Relaxed structures from a DFT study of Ce on Al's site in ScAl7N8 (Cm)

They can include metastable forms and reference structures, such as a clean host or a free molecule. Learned potentials proposed many of the starting structures, and made any amorphous part.

A periodic cell (Al55CeN64Sc8, charge -2, atomic moments summing to 2 μB), relaxed in r2SCAN with forces of up to 0.18 eV/Å left:
128
Lattice="-10.0372 -6.3218 -0.0035 10.0372 -6.3218 0.0035 0.0141 -6.3218 10.9645" pbc="T T T"
Al 0.013 -9.492 0.024
Sc -4.962 -9.41 0.031
Ce -4.956 -6.323 0.023
Sc -0.171 -6.322 0.003
N 2.014 -6.323 0.01
Al 5.042 -6.324 0.044
N 7.002 -6.321 0.018
Sc -4.958 -3.241 0.025
Al 0.011 -3.152 0.024
Al -2.443 -11.079 0.939
Al -2.426 -7.958 0.909
Al 2.547 -7.891 0.928
Al 7.595 -7.886 0.942
Al 2.545 -4.755 0.928
Al -2.429 -4.686 0.907
N -0.552 -11.008 1
Al 2.451 -11.021 1.003
N -0.536 -8.053 1.033
Al -7.587 -7.946 1
N 4.439 -7.816 0.983
N 4.439 -4.832 0.985
N -0.537 -4.592 1.033
N -0.551 -1.635 1
N -5.818 -8.062 1.252
N -5.818 -4.586 1.253
Al 5.041 -7.893 2.741
Al 5.041 -4.753 2.742
Al -0.007 -14.233 2.781
N -3.076 -11.076 2.752
Al -0.007 -11.054 2.78
N 1.867 -11.055 2.829
Al 5.039 -11.045 2.842
N -8.17 -7.912 2.826
Al -4.999 -7.921 2.838
N -3.084 -7.886 2.753
Al 0.062 -7.933 2.758
N 1.967 -7.924 2.772
N 6.961 -7.89 2.755
N -3.084 -4.759 2.753
Al 0.061 -4.712 2.757
N 1.967 -4.72 2.773
Al -2.515 -9.476 3.637
N -0.642 -9.479 3.559
Al 7.522 -9.49 3.639
N -5.646 -6.322 3.605
Al -2.427 -6.322 3.64
Al 2.535 -6.322 3.641
N 4.414 -6.323 3.556
N -0.641 -3.166 3.559
Al -2.468 -12.644 3.666
N -0.565 -12.643 3.689
Al 2.499 -12.644 3.664
Al -7.441 -9.474 3.667
N -5.526 -9.513 3.731
Al 2.596 -9.493 3.669
N 4.511 -9.454 3.733
N -0.502 -6.322 3.662
N -2.96 -12.643 5.492
Al 0.041 -12.644 5.516
N 1.99 -12.643 5.525
Sc 5.039 -12.642 5.52
N -7.967 -9.477 5.488
Al -4.961 -9.471 5.524
N -3.013 -9.476 5.501
Sc 0.005 -9.478 5.477
N 2.07 -9.488 5.491
Al 5.076 -9.494 5.525
N 7.024 -9.489 5.505
N -2.929 -6.321 5.471
Al 0.052 -6.321 5.507
N 2.01 -6.321 5.503
Sc 5 -6.32 5.502
Sc 0.005 -3.165 5.477
Al -2.453 -14.213 6.42
Al 2.575 -14.24 6.436
Al -2.452 -11.073 6.42
Al 7.584 -11.083 6.427
Al -7.466 -11.036 6.428
Al 2.575 -11.046 6.436
N -5.592 -10.932 6.433
N 4.444 -8.033 6.432
Al -2.453 -7.881 6.423
Al 2.57 -7.929 6.43
N -0.572 -14.139 6.457
N -0.571 -11.148 6.456
N 4.455 -10.972 6.491
N -5.582 -7.991 6.485
N -0.575 -7.802 6.464
N -0.575 -4.84 6.464
N -3.055 -14.238 8.229
Al 0.088 -14.223 8.206
N 1.98 -14.222 8.237
N -8.117 -11.058 8.22
Al 0.089 -11.064 8.206
N 1.981 -11.064 8.237
N 6.968 -11.057 8.232
Al -4.981 -11.018 8.181
N -3.053 -11.048 8.228
N -3.069 -7.906 8.227
Al 0.032 -7.889 8.222
N 1.92 -7.908 8.223
Al 5.055 -7.946 8.176
Al 0.032 -4.754 8.222
Al 5.051 -11.044 8.26
Al -4.986 -7.918 8.255
N -5.639 -12.645 8.783
N -0.504 -12.644 8.935
N -5.63 -9.482 9.03
N 4.409 -9.476 9.037
N -0.616 -6.322 9.022
Al -2.414 -15.813 9.13
N -0.506 -15.801 9.122
Al 2.53 -15.814 9.14
Al -7.471 -12.645 9.062
Al -2.364 -12.642 9.052
Al 7.536 -12.643 9.135
Al -2.413 -9.473 9.129
N -0.504 -9.485 9.121
Al 2.53 -9.472 9.14
Al 2.565 -12.644 9.169
N 4.498 -12.642 9.159
N -2.839 -15.874 10.942
Sc -9.975 -12.644 10.943
N -7.886 -12.645 10.95
N -2.479 -12.645 10.916
N -2.835 -9.412 10.941
N 1.945 -15.796 10.963
N 1.945 -9.494 10.963

A periodic cell (Al55CeN64Sc8, atomic moments summing to 0.9 μB), relaxed in r2SCAN with forces of up to 0.18 eV/Å left:
128
Lattice="-10.0372 -6.3218 -0.0035 10.0372 -6.3218 0.0035 0.0141 -6.3218 10.9645" pbc="T T T"
N -2.928 -9.48 0.014
Al 0.052 -9.494 0.019
Sc 5.032 -9.412 0.007
N -2.59 -6.318 0.018
Sc -0.109 -6.322 0.004
N 2.016 -6.325 0.002
Al 5.044 -6.327 0.042
N 6.996 -6.321 0.025
Sc 5.025 -3.252 0.016
N -2.92 -3.161 0.016
Al 0.054 -3.149 0.019
Al -2.442 -11.064 0.949
Al 2.527 -7.876 0.947
Al 2.522 -4.775 0.948
N -0.556 -10.995 0.983
Al 2.511 -11.009 0.983
Al -7.525 -7.96 0.979
Al -2.348 -7.957 0.976
N -0.495 -8.046 1.028
Al 7.595 -7.9 0.953
N 4.418 -7.781 1.009
N 4.413 -4.877 1.014
Al -2.343 -4.682 0.977
N -0.49 -4.597 1.029
N -0.554 -1.648 0.983
N -5.696 -8.086 1.143
N -5.701 -4.566 1.146
Al -4.99 -11.089 2.764
N -3.073 -11.076 2.755
Al 0.019 -11.049 2.764
N 1.912 -11.048 2.784
Al 5.061 -11.027 2.816
Al -10.017 -7.916 2.761
N -8.122 -7.919 2.781
Al -4.976 -7.942 2.814
N -3.065 -7.886 2.753
Al 0.073 -7.929 2.776
N 1.969 -7.92 2.78
Al 5.048 -7.882 2.764
N 6.965 -7.89 2.759
N -3.064 -4.757 2.752
Al 0.074 -4.714 2.778
N 1.97 -4.726 2.782
N -5.628 -6.323 3.521
Al 2.511 -12.644 3.638
Al -2.501 -9.486 3.647
N -0.626 -9.484 3.554
N 4.412 -6.325 3.573
N -0.625 -3.159 3.556
Al -2.444 -12.644 3.665
N -0.532 -12.644 3.672
Al -7.443 -9.481 3.672
N -5.526 -9.506 3.71
Al 2.595 -9.487 3.673
N 4.512 -9.464 3.713
Al 7.537 -9.479 3.651
Al -2.422 -6.321 3.662
N -0.504 -6.322 3.669
Al 2.532 -6.323 3.658
Sc -5.025 -12.643 5.503
N -2.948 -12.643 5.489
Al 0.052 -12.643 5.51
N 2.009 -12.644 5.498
Sc 5.019 -12.643 5.48
N -7.973 -9.474 5.483
Al -4.958 -9.469 5.513
N -3.011 -9.478 5.504
Sc -0.002 -9.479 5.485
N 2.064 -9.492 5.484
Al 5.078 -9.496 5.515
N 7.025 -9.487 5.508
Sc 10.036 -9.486 5.49
N -2.949 -6.321 5.481
Al 0.046 -6.322 5.521
N 2 -6.322 5.51
Al -2.447 -14.209 6.424
Al 2.573 -14.239 6.426
Al -2.446 -11.078 6.424
Al 7.576 -11.081 6.438
Al -7.477 -11.036 6.42
Al 2.572 -11.048 6.426
N -5.6 -10.928 6.42
N 4.436 -8.037 6.42
Al -2.461 -7.883 6.434
Al 2.559 -7.93 6.421
N -0.568 -14.131 6.465
N -0.567 -11.155 6.465
N 4.457 -10.978 6.478
N -5.58 -7.985 6.473
N -0.584 -7.803 6.474
N -0.585 -4.84 6.474
Al 5.053 -7.945 8.147
N -3.065 -14.227 8.243
Al 0.081 -14.217 8.213
N 1.975 -14.217 8.232
Al -10.016 -11.072 8.226
N -8.125 -11.055 8.219
N -3.062 -11.059 8.242
Al 0.082 -11.07 8.213
N 1.977 -11.07 8.232
Al -4.981 -11.016 8.15
Al 5.055 -11.049 8.24
Al -4.983 -7.914 8.236
Al 0.023 -7.893 8.229
N 1.915 -7.911 8.222
N 6.968 -11.049 8.254
N -3.069 -7.916 8.25
N -5.642 -12.643 8.786
Al -7.484 -12.643 9.039
N -0.524 -12.644 8.969
N -5.631 -9.494 9.024
N 4.411 -9.465 9.033
N -0.606 -6.322 9.046
Al -2.427 -15.797 9.145
N -0.516 -15.794 9.143
Al 2.522 -15.809 9.12
Al -2.376 -12.642 9.074
Al 7.543 -12.644 9.142
Al -2.423 -9.49 9.146
N -0.513 -9.492 9.143
Al 2.524 -9.477 9.121
Al 2.569 -12.644 9.158
N 4.499 -12.642 9.162
N 1.985 -15.793 10.962
Sc -9.945 -12.643 10.953
N -7.824 -12.646 10.954
Ce -4.961 -12.647 10.955
N 1.988 -9.499 10.963

A periodic cell (Al55CeN64Sc8, charge +2, atomic moments summing to 0.8 μB), relaxed in r2SCAN with forces of up to 0.15 eV/Å left:
128
Lattice="-10.0372 -6.3218 -0.0035 10.0372 -6.3218 0.0035 0.0141 -6.3218 10.9645" pbc="T T T"
N -2.938 -9.482 0.013
Al 0.043 -9.487 0.022
N 1.989 -9.473 0.01
Sc 5.033 -9.401 0.022
N -2.805 -6.322 0.02
Sc -0.047 -6.322 0.006
N 2.037 -6.322 0.002
Al 5.059 -6.322 0.039
N 7.007 -6.322 0.024
N -2.939 -3.162 0.013
Al 0.043 -3.157 0.022
N 1.989 -3.171 0.01
Sc 5.034 -3.243 0.022
Al -2.44 -11.066 0.95
N -0.548 -10.993 0.979
Al 2.489 -11.013 0.988
Al -7.548 -7.953 0.985
Al -2.384 -7.955 0.979
N -0.528 -8.022 1.01
Al 2.535 -7.869 0.955
Al 7.597 -7.9 0.954
N 4.424 -7.782 1.008
N 4.424 -4.861 1.008
Al 2.535 -4.774 0.954
Al -2.385 -4.689 0.979
N -0.528 -4.622 1.01
N -0.548 -1.651 0.978
N -5.662 -7.96 1.114
N -5.662 -4.685 1.113
Al -4.977 -11.092 2.76
N -3.068 -11.078 2.754
N 1.922 -11.051 2.776
Al 0.018 -11.049 2.764
Al 5.084 -11.039 2.834
Al -10.019 -7.916 2.76
N -8.115 -7.915 2.772
Al -4.953 -7.928 2.831
N -3.064 -7.889 2.759
Al 0.059 -7.925 2.769
N 1.959 -7.918 2.771
Al 5.059 -7.874 2.764
N 6.97 -7.889 2.757
N -3.064 -4.755 2.759
Al 0.059 -4.719 2.769
N 1.959 -4.726 2.77
N -0.623 -9.484 3.547
N -5.638 -6.322 3.515
N -0.623 -3.159 3.547
Al 2.498 -12.644 3.647
Al -2.495 -9.492 3.647
Al 2.52 -6.322 3.65
N 4.405 -6.322 3.56
Al -2.437 -12.644 3.664
N -0.523 -12.644 3.674
Al -7.454 -9.485 3.667
N -5.532 -9.497 3.682
Al 2.583 -9.481 3.67
N 4.505 -9.469 3.686
Al 7.543 -9.475 3.651
Al -2.421 -6.322 3.668
N -0.51 -6.322 3.665
N -2.955 -12.643 5.487
Al 0.052 -12.643 5.515
N 2.014 -12.643 5.502
Sc 5.002 -12.643 5.489
N -7.977 -9.468 5.475
Al -4.957 -9.465 5.494
N -3.017 -9.484 5.501
Sc -0.01 -9.482 5.483
N 2.06 -9.498 5.478
Al 5.08 -9.5 5.497
N 7.02 -9.482 5.504
Sc 10.028 -9.483 5.486
N -2.968 -6.322 5.481
Al 0.036 -6.322 5.514
N 1.992 -6.322 5.503
Sc 5.008 -6.322 5.486
Al -2.444 -14.207 6.415
Al 2.566 -14.24 6.431
Al -2.444 -11.08 6.416
Al 7.57 -11.081 6.433
Al -7.5 -11.033 6.399
Al 2.565 -11.046 6.431
N -5.619 -10.933 6.408
N 4.418 -8.033 6.411
Al -2.467 -7.883 6.429
Al 2.537 -7.932 6.402
N -0.569 -14.127 6.475
N -0.569 -11.159 6.475
N 4.456 -10.967 6.483
N -5.581 -7.997 6.479
N -0.59 -7.805 6.469
N -0.59 -4.838 6.468
Al -4.961 -10.96 8.108
Al 5.076 -8.005 8.111
N -3.074 -14.231 8.242
Al 0.072 -14.216 8.222
N 1.971 -14.213 8.24
N -3.073 -11.056 8.242
Al 0.072 -11.071 8.222
N 1.971 -11.073 8.24
Al 5.064 -11.055 8.243
N -8.124 -11.047 8.208
Al -4.974 -7.91 8.239
Al 0.01 -7.899 8.221
N 1.914 -7.918 8.211
Al 0.01 -4.745 8.221
N 6.971 -11.047 8.254
N -3.066 -7.918 8.251
N -5.643 -12.643 8.737
Al -7.557 -12.644 9.001
N -0.562 -12.643 8.998
N -5.626 -9.504 9.046
N 4.412 -9.461 9.05
N -0.595 -6.322 9.045
Al -2.421 -15.804 9.146
N -0.512 -15.794 9.148
Al 2.517 -15.803 9.12
Al -2.408 -12.644 9.065
Al 7.547 -12.644 9.14
Al -2.421 -9.483 9.146
N -0.512 -9.492 9.148
Al 2.518 -9.483 9.121
Al 2.583 -12.643 9.152
N 4.507 -12.643 9.163
Ce -5.085 -12.646 10.842
Sc -9.952 -12.644 10.95
N -7.782 -12.644 10.925

A periodic cell (Al27CeN32Sc4, charge +2, net moment 1 μB), relaxed in HSE06 with forces of up to 0.18 eV/Å left:
64
Lattice="-5.0116 6.3218 5.4805 5.0116 6.3218 -5.4805 -5.0257 6.3218 -5.484" pbc="T T T"
Al 0.014 11.05 -8.174
N -0.632 9.455 -7.389
Al -2.519 9.475 -7.321
Al -2.456 12.643 -7.298
N -0.543 12.643 -7.283
Sc -5.006 6.321 -5.473
N 2.161 6.321 -5.461
Al -4.982 9.46 -5.474
N -3.042 9.493 -5.468
Sc -0.007 9.546 -5.462
N 2.044 9.452 -5.471
N -2.994 12.643 -5.486
Al -4.982 15.826 -5.474
N -3.042 15.792 -5.468
N -5.622 10.94 -4.563
Al -2.48 11.094 -4.551
Al -2.48 14.192 -4.551
N -5.622 14.346 -4.563
Al -2.566 7.946 -4.481
Al 2.62 7.938 -4.508
N -5.539 7.988 -4.47
N -0.605 11.173 -4.492
N -5.539 17.298 -4.47
N -0.666 7.94 -4.363
Al -4.97 10.953 -2.855
Al -4.97 14.333 -2.855
N -3.102 4.719 -2.679
N 1.947 4.748 -2.721
Al -4.997 7.914 -2.694
N -3.102 7.923 -2.679
N 1.947 7.893 -2.721
N -3.081 11.06 -2.725
Al 0.02 11.073 -2.744
N -3.081 14.225 -2.725
Al 0.048 4.71 -2.637
Al 0.048 7.931 -2.637
N -5.655 12.643 -2.209
N -0.623 6.321 -1.954
N -5.644 9.509 -1.908
Al -7.597 12.643 -1.936
Al -2.426 12.643 -1.881
N -0.559 12.643 -1.93
Al -2.445 3.145 -1.807
N -0.532 3.123 -1.799
Al -2.522 6.321 -1.829
Al -7.53 9.489 -1.84
Al -2.445 9.497 -1.807
N -0.532 9.518 -1.799
Ce -5.122 12.642 -0.098
Al -4.983 6.321 0.035
N -3.029 6.321 0.023
Sc -0.024 6.321 -0.002
Sc -5.019 9.417 0.019
N -2.968 9.511 0.01
N -7.835 12.643 -0.019
Al -2.472 4.713 0.924
Al -2.472 7.929 0.924
N -5.617 7.791 0.988
Al -7.578 11.017 0.999
Al -2.392 11.026 0.972
N -5.677 11.024 1.117
N -3.096 4.725 2.726
Al -4.992 7.891 2.736
N -3.096 7.916 2.726

A periodic cell (Al27CeN32Sc4, charge +1), relaxed in HSE06 with forces of up to 0.12 eV/Å left:
64
Lattice="-5.0116 6.3218 5.4805 5.0116 6.3218 -5.4805 -5.0257 6.3218 -5.484" pbc="T T T"
Al 0.019 11.044 -8.18
N -0.641 9.458 -7.405
Al -2.525 9.475 -7.328
Al -2.465 12.643 -7.307
N -0.548 12.643 -7.292
Al -2.525 15.81 -7.328
Sc -5.014 6.321 -5.483
Ce -0.027 6.32 -5.47
N 2.25 6.321 -5.464
Al -4.983 9.473 -5.469
N -3.057 9.507 -5.48
N 2.046 9.451 -5.471
Sc -0.016 9.559 -5.476
N -2.998 12.643 -5.494
Al -4.983 15.813 -5.469
N -3.057 15.779 -5.481
N -5.621 10.947 -4.558
Al -2.489 11.094 -4.551
Al -2.489 14.192 -4.551
N -5.621 14.338 -4.558
Al 2.645 7.945 -4.512
N -5.523 7.994 -4.472
Al -2.562 7.957 -4.495
N -0.611 11.182 -4.495
N -5.523 17.291 -4.472
N -0.691 8.016 -4.368
Al -5.003 11.01 -2.825
Al -5.003 14.275 -2.825
N -3.101 4.715 -2.679
Al 0.026 4.699 -2.657
N 1.936 4.752 -2.735
Al -4.992 7.92 -2.7
N -3.1 7.926 -2.679
Al 0.025 7.942 -2.656
N 1.936 7.89 -2.736
N -3.09 11.063 -2.728
Al 0.025 11.076 -2.749
N -3.09 14.223 -2.727
N -5.642 12.642 -2.094
N -0.616 6.321 -1.963
N -5.653 9.505 -1.925
Al -7.533 12.642 -1.92
Al -2.421 12.643 -1.886
N -0.557 12.643 -1.944
Al -2.448 3.138 -1.812
N -0.537 3.117 -1.793
Al -2.514 6.321 -1.839
Al -2.449 9.504 -1.812
N -0.537 9.525 -1.793
Al -4.988 6.321 0.028
N -3.032 6.321 0.016
Sc -0.032 6.321 -0.01
Sc -5.028 9.405 0.005
N -2.965 9.512 0.009
N -7.858 12.643 -0.004
Al -2.468 4.715 0.928
Al -2.468 7.926 0.928
N -5.623 7.782 0.986
Al -7.573 11.006 0.986
Al -2.367 11.019 0.969
N -5.703 10.948 1.112
N -3.096 4.729 2.727
Al -4.987 7.888 2.732
N -3.096 7.912 2.727

A periodic cell (Al27CeN32Sc4, net moment 1 μB), relaxed in HSE06:
64
Lattice="-5.0116 6.3218 5.4805 5.0116 6.3218 -5.4805 -5.0257 6.3218 -5.484" pbc="T T T"
Al 0.021 11.033 -8.168
N -0.651 9.45 -7.409
Al -2.531 9.47 -7.33
Al -2.475 12.637 -7.308
N -0.557 12.638 -7.292
Al -2.529 15.805 -7.328
Ce 0.027 6.315 -5.471
N 2.41 6.318 -5.468
N 2.049 9.44 -5.468
Al -4.978 9.466 -5.47
N -3.065 9.505 -5.487
Sc -0.024 9.531 -5.472
N -2.998 12.635 -5.492
Al -4.978 15.808 -5.468
N -3.063 15.767 -5.486
N -5.625 10.934 -4.572
Al -2.487 11.08 -4.553
Al -2.489 14.19 -4.552
N -5.625 14.341 -4.57
Al -2.568 7.94 -4.498
Al 2.668 7.94 -4.51
N -5.503 8.008 -4.453
N -0.611 11.174 -4.507
N -5.505 17.267 -4.454
N -0.732 8.072 -4.331
Al -5.02 11.02 -2.83
Al 0.026 11.062 -2.762
Al -5.019 14.255 -2.826
N -3.107 4.711 -2.665
Al 0.008 4.684 -2.665
N 1.93 4.749 -2.739
Al -4.991 7.921 -2.687
N -3.107 7.919 -2.664
Al 0.009 7.945 -2.665
N 1.932 7.883 -2.737
N -3.093 11.058 -2.73
N -3.093 14.215 -2.729
N -5.678 12.637 -2.167
N -0.614 6.314 -1.951
N -0.541 12.635 -1.979
N -5.66 9.506 -1.926
Al -7.537 12.638 -1.912
Al -2.4 12.637 -1.888
Al -2.45 3.13 -1.81
N -0.541 3.098 -1.782
Al -2.511 6.315 -1.836
Al -2.451 9.499 -1.811
N -0.541 9.53 -1.781
Al -4.991 6.312 0.024
N -3.034 6.316 0.019
Sc -0.033 6.316 -0.001
Sc -5.039 9.411 0.014
N -2.967 9.514 0.011
N -7.921 12.635 -0.006
Sc -0.06 12.637 -0.002
Al -2.469 4.706 0.928
Al -2.469 7.926 0.928
N -5.626 7.77 0.976
Al -7.578 11.011 0.983
Al -2.346 11.016 0.969
N -5.74 10.879 1.145
N -3.103 4.716 2.722
Al -4.987 7.886 2.721
N -3.104 7.915 2.721

A periodic cell (Al27CeN32Sc4, charge -1, net moment 2 μB), relaxed in HSE06:
64
Lattice="-5.0116 6.3218 5.4805 5.0116 6.3218 -5.4805 -5.0257 6.3218 -5.484" pbc="T T T"
Al 0.015 11.051 -8.162
N -0.669 9.489 -7.421
Al -2.537 9.483 -7.328
Al -2.476 12.642 -7.306
N -0.567 12.642 -7.29
Al -2.537 15.801 -7.328
Sc -0.019 9.439 -5.479
Al -4.975 9.465 -5.465
N -3.064 9.501 -5.482
N 2.07 9.458 -5.468
N -2.98 12.643 -5.481
Al -4.975 15.82 -5.465
N -3.064 15.784 -5.482
Sc -5.043 12.643 -5.432
N -5.62 10.926 -4.559
Al -2.468 11.071 -4.555
Al -2.468 14.214 -4.555
N -5.62 14.359 -4.559
Al -2.568 7.916 -4.493
Al 2.669 7.947 -4.516
N -5.498 8.009 -4.451
N -0.596 11.151 -4.53
N -5.498 17.276 -4.451
N -0.761 8.023 -4.287
Al -5.028 11.002 -2.807
Al 0.03 11.055 -2.782
Al -5.028 14.283 -2.807
N -3.119 4.727 -2.651
Al -0.002 4.719 -2.656
N 1.923 4.761 -2.74
Al -4.997 7.913 -2.682
N -3.119 7.915 -2.651
Al -0.003 7.922 -2.656
N 1.923 7.88 -2.74
N -3.087 11.06 -2.729
N -3.087 14.226 -2.729
N -5.702 12.643 -2.218
N -0.524 12.643 -2.018
N -0.615 6.321 -1.877
N -5.681 9.474 -1.941
Al -7.549 12.643 -1.914
Al -2.375 12.643 -1.908
Al -2.443 3.147 -1.809
N -0.533 3.108 -1.779
Al -2.508 6.321 -1.815
Al -2.443 9.495 -1.809
N -0.533 9.534 -1.779
Ce -4.898 12.643 -0.09
Al -4.995 6.321 0.028
N -3.037 6.321 0.033
Sc -5.031 9.526 0
N -2.942 9.505 0.013
N -7.96 12.643 -0.025
N -2.527 12.642 -0.001
Sc -0.092 12.642 -0.021
Al -2.467 4.711 0.93
Al -2.468 7.93 0.93
N -5.608 7.812 0.951
Al -7.58 11.047 0.988
Al -2.343 11.016 0.964
N -5.772 10.941 1.194
N -3.103 4.713 2.72
Al -4.982 7.908 2.698
N -3.103 7.929 2.72

A periodic cell (Al27CeN32Sc4, charge -2, net moment 3 μB), relaxed in HSE06 with forces of up to 0.10 eV/Å left:
64
Lattice="-5.0116 6.3218 5.4805 5.0116 6.3218 -5.4805 -5.0257 6.3218 -5.484" pbc="T T T"
Al -0.008 11.043 -8.152
N -0.659 9.468 -7.399
Al -2.53 9.476 -7.323
Al -2.476 12.643 -7.317
N -0.576 12.643 -7.286
Al -2.53 15.809 -7.323
Sc 0.033 9.38 -5.462
Al -4.999 9.461 -5.455
N -3.088 9.501 -5.489
N 2.129 9.515 -5.493
N -2.952 12.643 -5.483
Al -4.999 15.824 -5.455
N -3.088 15.784 -5.489
Sc -5.009 12.643 -5.43
Al 2.607 7.946 -4.57
Al -2.444 11.053 -4.57
Al -2.444 14.232 -4.57
Al -2.609 7.917 -4.492
N -5.599 10.943 -4.549
N -0.573 11.135 -4.543
N -5.599 14.343 -4.549
N -5.531 8.016 -4.434
N -5.531 17.269 -4.434
N -0.83 8.058 -4.229
Al -5.008 11.01 -2.801
Al 0.043 11.055 -2.793
Al -5.008 14.275 -2.801
N 1.922 4.754 -2.74
Al -5.02 7.92 -2.671
N 1.922 7.887 -2.74
N -3.069 11.049 -2.749
N -3.069 14.236 -2.749
N -3.147 4.735 -2.645
Al -0.003 4.713 -2.646
N -3.147 7.906 -2.645
Al -0.003 7.928 -2.646
N -5.681 12.643 -2.206
N -0.513 12.643 -2.047
N -0.614 6.321 -1.863
N -5.67 9.496 -1.918
Al -7.538 12.643 -1.9
Al -2.369 12.643 -1.932
N -0.521 3.098 -1.776
Al -2.428 3.162 -1.826
Al -2.514 6.321 -1.815
Al -2.428 9.48 -1.826
N -0.521 9.543 -1.776
N -2.482 12.643 -0.057
Al -4.991 6.321 0.027
N -3.034 6.321 0.034
N -2.883 9.448 -0.012
Sc -4.978 9.584 0.019
N -7.988 12.643 -0.027
Ce -4.96 12.642 -0.024
Sc -0.166 12.643 -0.023
Al -2.446 4.73 0.927
N -5.584 7.828 0.937
Al -2.446 7.912 0.927
Al -2.405 11.018 0.91
Al -7.62 11.047 0.989
N -5.842 10.905 1.251
N -3.089 4.718 2.716
Al -4.969 7.909 2.688
N -3.089 7.924 2.716

A periodic cell (Al27CeN32Sc4, charge -3, net moment 2 μB), relaxed in HSE06 with forces of up to 0.13 eV/Å left:
64
Lattice="-5.0116 6.3218 5.4805 5.0116 6.3218 -5.4805 -5.0257 6.3218 -5.484" pbc="T T T"
Al -0.016 11.056 -8.166
N -0.696 9.518 -7.426
Al -2.548 9.486 -7.331
Al -2.481 12.643 -7.324
N -0.58 12.643 -7.294
Al -2.548 15.799 -7.331
Sc 0.056 9.37 -5.515
N -3.104 9.503 -5.5
N 2.159 9.535 -5.493
N -2.95 12.643 -5.494
N -3.104 15.783 -5.5
Ce 0.092 6.321 -5.428
Al -5.01 9.473 -5.439
Sc -5.005 12.643 -5.402
Al -5.01 15.813 -5.44
Al 2.605 7.951 -4.584
Al -2.433 11.046 -4.587
N -0.568 11.136 -4.559
Al -2.433 14.24 -4.587
Al -2.613 7.926 -4.498
N -5.579 10.948 -4.503
N -5.579 14.337 -4.503
N -5.53 8.008 -4.446
N -5.53 17.278 -4.446
N -0.846 8.106 -4.223
N 1.905 4.764 -2.751
N 1.905 7.877 -2.751
N -3.04 11.042 -2.775
Al 0.033 11.05 -2.808
N -3.04 14.243 -2.775
Al -5.027 7.908 -2.686
Al -4.999 11.015 -2.703
Al -4.999 14.27 -2.704
N -3.154 4.737 -2.643
Al -0.015 4.706 -2.648
N -3.154 7.904 -2.643
Al -0.015 7.935 -2.648
N -5.705 12.643 -2.19
N -0.515 12.643 -2.064
N -0.615 6.321 -1.856
N -5.708 9.445 -1.945
Al -7.531 12.643 -1.882
Al -2.375 12.643 -1.946
N -0.518 3.098 -1.766
Al -2.422 3.158 -1.834
Al -2.514 6.321 -1.811
Al -2.422 9.483 -1.834
N -0.518 9.543 -1.766
N -2.461 12.643 -0.069
Al -4.989 6.321 0.023
N -3.024 6.321 0.04
N -2.852 9.428 -0.013
Sc -4.956 9.594 -0.034
N -8.003 12.643 -0.015
Sc -0.172 12.643 -0.042
Al -2.426 4.736 0.947
N -5.58 7.827 0.921
Al -2.426 7.905 0.947
Al -2.406 11.012 0.897
Al -7.625 11.038 0.983
N -5.858 10.858 1.258
N -3.1 4.72 2.722
Al -4.978 7.914 2.672
N -3.1 7.922 2.722

A periodic cell (Al27CeN32Sc4, charge -2, net moment 1 μB), relaxed in HSE06 with forces of up to 0.43 eV/Å left:
64
Lattice="-5.0116 6.3218 5.4805 5.0116 6.3218 -5.4805 -5.0257 6.3218 -5.484" pbc="T T T"
Al 0.003 11.069 -8.174
N -0.705 9.541 -7.45
Al -2.553 9.495 -7.339
Al -2.481 12.644 -7.316
N -0.574 12.646 -7.291
Al -2.547 15.797 -7.327
Sc 0.002 9.382 -5.531
Al -4.979 9.47 -5.458
N -3.072 9.502 -5.489
N 2.101 9.485 -5.468
N -2.969 12.641 -5.49
Al -4.989 15.811 -5.45
N -3.082 15.783 -5.489
Sc -5.028 12.644 -5.404
Al -2.448 11.063 -4.565
Al -2.449 14.225 -4.569
Al -2.569 7.917 -4.491
N -5.507 8.009 -4.453
Al 2.656 7.956 -4.533
N -5.603 10.928 -4.534
N -0.586 11.138 -4.543
N -5.596 14.352 -4.513
N -5.506 17.285 -4.463
N -0.782 8.04 -4.257
N 1.905 4.771 -2.758
Al -5.016 10.988 -2.766
Al 0.024 11.045 -2.797
N -3.058 14.234 -2.751
Al -0.018 4.726 -2.661
Al -5.006 7.904 -2.686
Al -0.008 7.919 -2.654
N 1.917 7.878 -2.748
N -3.068 11.053 -2.742
Al -5.015 14.291 -2.728
N -3.133 4.733 -2.643
N -3.13 7.909 -2.647
N -5.714 12.623 -2.207
N -0.52 12.64 -2.031
N -0.619 6.322 -1.853
N -5.699 9.446 -1.949
Al -7.554 12.639 -1.904
Al -2.374 12.648 -1.921
Al -2.435 3.148 -1.812
N -0.525 3.108 -1.773
Al -2.511 6.321 -1.803
Al -2.433 9.487 -1.812
N -0.527 9.531 -1.77
Ce -4.905 12.657 -0.089
Al -4.996 6.318 0.033
N -3.031 6.319 0.044
N -2.894 9.469 0.014
Sc -4.993 9.568 -0.029
N -7.976 12.643 -0.021
Sc -0.108 12.647 -0.032
N -2.518 12.651 -0.017
Al -2.455 4.717 0.942
N -5.595 7.819 0.938
Al -2.444 7.917 0.947
Al -2.359 11.015 0.94
Al -7.592 11.043 0.99
N -5.808 10.916 1.214
N -3.109 4.711 2.724
Al -4.987 7.911 2.684
N -3.107 7.925 2.726
